Task: estimate the one-shot HSE06 on r2SCAN+rVV10 orbitals and geometries result for a free-standing (001) film of 6 cation layers cut from polar orthorhombic (Pca21) Hf0.5Zr0.5O2 (polar axis c, Hf and Zr in alternate planes, with 2 × (OH⁻ added on the positive face and H⁺ added on the negative face) per 26 Å² cell, faces named by its polarization as cut) (remark: not checked against measurements; the film left that phase as it relaxed, and what it became depends on the search; sensitive to the arrangement of H; the k-mesh can miss a band edge).
Answer: IP of the P+ surface 7.96 eV, IE of the P⁻ face 7.96 eV, EA (positive polar face) 2.31 eV, electron affinity χ of the negatively poled surface 2.31 eV and calculated VBM–CBM gap (counting any surface states) 5.65 eV